Computed values

free-standing (101)-oriented anatase TiO2 film (I41/amd, 6 cation layers thick), p(2×1), clean surfaces, 2 Sc on Ti sites plus 1 O vacancy per 39 Å², dopants one cation layer below the surface by PBEsol on r2SCAN+rVV10 geometries (remark: the same calculation in r2SCAN+rVV10 missed its lab check) => segregation energy from the film's middle (negative if favorable) 0.087 eV per Sc
freestanding AlN thin film with (10-10) orientation and 6 cation layers derived from the wurtzite structure (P63mc), 3×2 lateral cell (92 Å²), no adsorbates, 1 substitutional Sc at Al sites, dopants in cation layer 1 from the surface by LDA on r2SCAN+rVV10 geometries (remark: the same calculation in r2SCAN+rVV10 missed its lab check) => segregation energy from the film's middle (negative if favorable) -1.008 eV per Sc